Computed values

| formula | symmetry | system | theory | remark | result |
|---|---|---|---|---|---|
| Ni4IrCu9Ga2 | Cmmm | (041) surface | r2SCAN | on (041), next to Ir | r2SCAN CH4(g) dissociative chemisorption barrier 0.35 eV; r2SCAN transition-state energy for CH4 dissociation 0.35 eV |
| La3Tl2(201) surface | P4/mbm, tetragonal | - | r2SCAN | on (201), next to La | r2SCAN CH4(g) dissociative chemisorption barrier 0.56 eV; dissociation barrier of adsorbed CH4 (r2SCAN) 0.77 eV; r2SCAN transition-state energy for CH4 dissociation 0.56 eV; dissociative chemisorption energy of CH4 with fragments on neighbouring sites at the r²SCAN level -1.09 eV |
| LaOs(10-10) surface | P63/mmc, hexagonal | - | r2SCAN | on (10−10), C next to La, H to La and Os | r2SCAN CH4(g) dissociative chemisorption barrier 0.73 eV; r2SCAN transition-state energy for CH4 dissociation 0.73 eV |
| Pd11Se10(100) surface | P4/mmm, tetragonal | - | r2SCAN | on the PdSe4 side of (100), next to Pd | r2SCAN CH4(g) dissociative chemisorption barrier 1 eV; dissociation barrier of adsorbed CH4 (r2SCAN) 1.11 eV; r2SCAN transition-state energy for CH4 dissociation 1.00 eV; dissociative chemisorption energy of CH4 with fragments on neighbouring sites at the r²SCAN level 0.80 eV |
| Th5Bi3 | P63/mcm | (0001) surface | r2SCAN | on (0001), next to Th | r2SCAN CH4(g) dissociative chemisorption barrier 0.54 eV; dissociation barrier of adsorbed CH4 (r2SCAN) 0.69 eV; r2SCAN transition-state energy for CH4 dissociation 0.54 eV; dissociative chemisorption energy of CH4 with fragments on neighbouring sites at the r²SCAN level -1.08 eV |
| Sr7Ta2O12(100) surface | P2/c, monoclinic | - | r2SCAN | on (100), C next to Sr, H to O and Sr | r2SCAN CH4(g) dissociative chemisorption barrier 0.70 eV; dissociation barrier of adsorbed CH4 (r2SCAN) 0.94 eV; r2SCAN transition-state energy for CH4 dissociation 0.70 eV |
| Li8TaO6(001) surface | P-1, triclinic | - | r2SCAN | on (001), next to Li | r2SCAN CH4(g) dissociative chemisorption barrier 1.24 eV; dissociative chemisorption energy of CH4 with fragments on neighbouring sites at the r²SCAN level -0.98 eV; r2SCAN transition-state energy for CH4 dissociation 1.24 eV |
| Mg14Rh6IrCu21(0001) surface | R-3, rhombohedral | - | r2SCAN | on the Mg side of (0001), next to Ir | r2SCAN CH4(g) dissociative chemisorption barrier 0.40 eV; dissociation barrier of adsorbed CH4 (r2SCAN) 0.51 eV; r2SCAN transition-state energy for CH4 dissociation 0.40 eV |